DFT results

Formula	Space group	System	Method	Remark	Result
C10H12N2O8S2	P-1	at 2 GPa	r²SCAN+D3(BJ)	-	lowest q = 0 optical phonon frequency ν_opt (minus sign if imaginary) 68.73 cm^-1
BaTa2As2O11	R-3m	+3% shear strain between [1-100] and [11-20]	DFT (r2SCAN)	doubtful	harmonic average of the effective mass of holes over crystal directions 1.570 m_e
Cd5BeSe4Te2	P3m1	-	SOGGA	-	elastic constant C44 11.83 GPa; ν_H 0.390; polycrystalline longitudinal elastic wave velocity v_l 3.413 km/s; speed of sound (shear waves, polycrystal) 1.449 km/s; elastic Debye temperature θ_D 160.7 K
Nb3TiC2Sn2	P3m1	-	PET-OMAD-S (machine-learned potential)	-	incompressibility 149 GPa